Task: estimate the r²SCAN result for a Zn atom (bonded to 4 O; 2.89 Å from the defect) at interstitial H (charge -1; as H on metal; nearest metals In at 1.8 Å, In at 1.9 Å, Zn at 2.9 Å, Zn at 3.0 Å and Zn at 3.2 Å) in amorphous In-Zn-O with In:Zn = 1:1 (remark: not checked against measurements; a learned potential made the glass; usually not the lowest form at this charge; without the cell's charged background, about 0.2 eV higher per unit of positive charge; with the core hole its sign may differ).
Answer: Zn 1s XPS binding energy shift (initial-state approximation) referenced to the mean of all Zn sites in the defect-free film -0.18 eV and initial-state Zn 1s core-level shift (CLS) from the same atom's binding energy in the pristine structure 0.07 eV

Q: What does r²SCAN give for a Zn atom (bonded to 4 O; 3.23 Å from the defect) at an O vacancy holding one H (charge -1; as H on metal; the missing O was bonded to 1 Ga and 3 Zn; nearest metals Zn at 1.6 Å, Zn at 2.2 Å, Zn at 2.2 Å, Ga at 2.3 Å and Zn at 3.3 Å) in amorphous Ga-Zn-O with Ga:Zn = 1:5 (remark: not checked against measurements; a learned potential made the glass; it may ionize in a larger cell; metals trap two of the electrons, and in HSE06 such forms are almost never as stable as charge +1; without the cell's charged background, about 0.2 eV higher per unit of positive charge; with the core hole its sign may differ)?
A: The Zn 1s XPS binding energy shift (initial-state approximation) referenced to the mean of all Zn sites in the defect-free film is -0.26 eV and the initial-state Zn 1s core-level shift (CLS) from the same atom's binding energy in the pristine structure is -0.27 eV.

Task: estimate the r²SCAN result for a Zn atom (bonded to 4 O; 3.12 Å from the defect) at interstitial H (charge -1; as a hydroxyl; nearest metals In at 2.4 Å, In at 2.6 Å, Zn at 2.6 Å, Zn at 2.8 Å and Ga at 2.9 Å) in amorphous InGaZnO4 (cooled at 270 K/ps) (remark: not checked against measurements; a learned potential made the glass; it may ionize in a larger cell; metals trap two of the electrons, and in HSE06 such forms are almost never as stable as charge +1; includes a lasting rearrangement of the glass; without the cell's charged background, about 0.2 eV higher per unit of positive charge; with the core hole its sign may differ).
Answer: Zn 1s XPS binding energy shift (initial-state approximation) referenced to the mean of all Zn sites in the defect-free film -0.02 eV and initial-state Zn 1s core-level shift (CLS) from the same atom's binding energy in the pristine structure 0.05 eV

Q: What does r²SCAN give for a Zn atom (bonded to 4 O; 2.83 Å from the defect) at an O vacancy (charge 0; the missing O was bonded to 2 In and 1 Zn; nearest metals In at 2.0 Å, In at 2.1 Å, Zn at 2.6 Å, Zn at 2.8 Å and Zn at 3.4 Å) in amorphous In-Zn-O with In:Zn = 1:3 (remark: not checked against measurements; a learned potential made the glass; it may ionize in a larger cell; with the core hole its sign may differ)?
A: The Zn 1s XPS binding energy shift (initial-state approximation) referenced to the mean of all Zn sites in the defect-free film is 0.34 eV and the initial-state Zn 1s core-level shift (CLS) from the same atom's binding energy in the pristine structure is 0.19 eV.

Q: What does r²SCAN give for a Zn atom (bonded to 4 O; 3.73 Å from the defect) at an O vacancy holding two H (charge +2; as one H on metal and a hydroxyl; the missing O was bonded to 4 Zn; nearest metals Zn at 1.9 Å, Zn at 2.0 Å, Zn at 2.2 Å, Zn at 2.4 Å and Zn at 2.7 Å) in amorphous In-Zn-O with In:Zn = 1:5 (remark: not checked against measurements; a learned potential made the glass; without the cell's charged background, about 0.2 eV higher per unit of positive charge; with the core hole its sign may differ)?
A: The Zn 1s XPS binding energy shift (initial-state approximation) referenced to the mean of all Zn sites in the defect-free film is 0.12 eV and the initial-state Zn 1s core-level shift (CLS) from the same atom's binding energy in the pristine structure is 0.38 eV.